Calculated properties

SevenNet-l3i5 (machine-learned potential) predicts that tetragonal Co₂Ru₂GeSi (P4mm) has a lowest optical-branch frequency at the BZ center (negative for an imaginary mode) of 95.08 cm⁻¹.

PBEsol gives orthorhombic TiAu₄ (Pnma) a lowest optical-branch frequency at the BZ center (negative for an imaginary mode) of 35.22 cm⁻¹.

MACE-MPA-0 (machine-learned potential) gives hexagonal TaMo₂ (P6₃/mmc) a lowest optical-branch frequency at the BZ center (negative for an imaginary mode) of 59.47 cm⁻¹.

PET-OMat-S (machine-learned potential) gives rhombohedral In₂Ga₃N₄Sb (R3m) a lowest optical-branch frequency at the BZ center (negative for an imaginary mode) of 27.45 cm⁻¹.

MACE-MPA-0 (machine-learned potential) gives tetragonal Ca₂GaNbO₆ (I4/m) a lowest optical-branch frequency at the BZ center (negative for an imaginary mode) of -137.2 cm⁻¹.

PBEsol predicts that tetragonal TaNbCo₂Ag₄ (P-4m2) has a lowest optical-branch frequency at the BZ center (negative for an imaginary mode) of 77.84 cm⁻¹.

SevenNet-l3i5 (machine-learned potential) gives tetragonal CaRhN (P4₂/mmc) a lowest optical-branch frequency at the BZ center (negative for an imaginary mode) of 79.41 cm⁻¹.

MACE-MPA-0 (machine-learned potential) predicts that tetragonal Mn₁₄FeCo (P4/mmm) has a lowest optical-branch frequency at the BZ center (negative for an imaginary mode) of -44.49 cm⁻¹.

rVV10 predicts that triclinic C₄H₅BrN₂O (P-1) (under 1 GPa) has a lowest optical-branch frequency at the BZ center (negative for an imaginary mode) of 40.04 cm⁻¹.

SevenNet-0 (machine-learned potential) predicts that Na2LaYSe4 (P2/m) has a lowest optical-branch frequency at the BZ center (negative for an imaginary mode) of 51.20 cm⁻¹.

BEEF-vdW gives Ag2NiSn (P4/nmm) a lowest optical-branch frequency at the BZ center (negative for an imaginary mode) of 67.76 cm⁻¹.

PET-MAD-S 1.6 (machine-learned potential) predicts that tetragonal ZrAg₃ (P4/nmm) has a lowest optical-branch frequency at the BZ center (negative for an imaginary mode) of 46.60 cm⁻¹.

rev-vdW-DF2 predicts that rhombohedral Na₂PdBr₆ (R-3) has a lowest optical-branch frequency at the BZ center (negative for an imaginary mode) of 42.60 cm⁻¹.

PET-OMat-S (machine-learned potential) predicts that orthorhombic Ti₃TaCo₄Al₄ (Pmm2) has a lowest optical-branch frequency at the BZ center (negative for an imaginary mode) of 78.98 cm⁻¹.

MACE-MPA-0 (machine-learned potential) gives Ti5Pt3 (P4/mmm) (remark: doubtful: it relaxed to a cell whose proportions differ from the given one's by over 8%) a lowest optical-branch frequency at the BZ center (negative for an imaginary mode) of 53.08 cm⁻¹.

MACE-MPA-0+D3(BJ) (machine-learned potential) gives LuCr2AlO6 (R3) a lowest optical-branch frequency at the BZ center (negative for an imaginary mode) of 159.1 cm⁻¹.